1. In2TeS4 (C2/m): PET-MAD-S 1.6+D3(BJ) (machine-learned potential) (remark: without LO-TO splitting) highest zone-center phonon frequency 361 cm⁻¹
2. ordered Sn0.8Ge0.2S (R-3m): DFT-PBEsol shear modulus (Hill average) 36.05 GPa, Young's modulus (Hill average) 90.83 GPa, elastic constant C11 108.0 GPa, elastic constant C12 30.52 GPa, elastic constant C13 49.36 GPa, elastic constant C33 93.06 GPa
3. shcherbinaite (V2O5), +2.25% [010]/[100] shear strain: DFT-r2SCAN static dielectric constant 16.6 [lab value: unstrained V2O5 (Pmmn): static permittivity = 13.84]
4. Zr3SiSe (Cmcm): vdW-DF-cx density of states within about 0.2 eV of the Fermi level 0.586 states/eV per atom
5. wurtzite MgTe (P63mc), +1.5% biaxial strain parallel to (0001): rSCAN theoretical smallest direct gap 2.924 eV [lab value: unstrained MgTe (β, wurtzite, P63mc): band gap = 3.49 eV (direct)]
6. AsOF (P-1): vdW-DF-cx theoretical smallest direct gap 3.730 eV
7. Mn2Co2HfZrSi4 (C222): r2SCAN+rVV10 theoretical band gap 0.00 eV
8. CaPtCu2 (R3m): PET-OMat-S (machine-learned potential) (remark: without LO-TO splitting) highest zone-center phonon frequency 230 cm⁻¹
9. Ag2P2O7 (C2/m): DFT-r2SCAN (remark: without LO-TO splitting) highest zone-center phonon frequency 1111 cm⁻¹
10. TiNbMoGa (P4mm): DFT-PBEsol bulk modulus 175 GPa
11. ordered Na0.25Li1.75O (Imm2): MACE-MPA-0+D3(BJ) (machine-learned potential) volume 10.0 Å³ per atom
12. Ta5Ru (Cmmm), uniaxial strain ∥ [100]: +4.5%: BEEF-vdW volume 17.8 Å³ per atom
13. PbZn3S3Te (P3m1): DFT-r2SCAN mean electron effective mass 0.84 electron masses
14. Sc2AsS (C2/m): DFT-PBEsol density of states within about 0.4 eV of the Fermi level 0.394 states/eV per atom
15. Ta3Mn3Ir3Al2Tl (Imm2), -1.5% biaxial strain parallel to (001): HISS theoretical band gap 1.32 eV
16. NbAs2 (C2/m): r2SCANh+SOC (remark: doubtful) theoretical smallest direct gap 0.422 eV
17. EuSc2O4I (P4/mmm): DFT-HSE06 (remark: without LO-TO splitting) highest zone-center phonon frequency 578 cm⁻¹
18. PtNi4 (I4/m), uniaxial strain ∥ [110]: -4.5%: DFT-PBEsol lowest optical phonon at the zone centre (negative if imaginary) 159.3 cm⁻¹
19. K2RuO2Cl4 (I4/mmm): DFT (LDA) (remark: without LO-TO splitting) highest zone-center phonon frequency 915 cm⁻¹
20. NaNbO2 (R3m): DFT-PBEsol static dielectric constant 10.8
21. Zr2RuGe (P21/m), at the lattice parameters of Zr2CoGe: DFT-r2SCAN lowest optical phonon at the zone centre (negative if imaginary) 93.52 cm⁻¹
22. Rb2Li2MgZnSe4 (C222): DFT-r2SCAN mean electronic relative permittivity 4.192, long-wavelength refractive index (mean over directions) 2.047
23. ordered Ga0.25Al0.75P0.75Sb0.25 (Cm): DFT-HSE06 volume 22.5 Å³ per atom
24. ordered In0.25Ga0.75P (P3m1), -3.6% (10-10) biaxial strain, out-of-plane dimension fixed: r2SCAN0 theoretical band gap 2.30 eV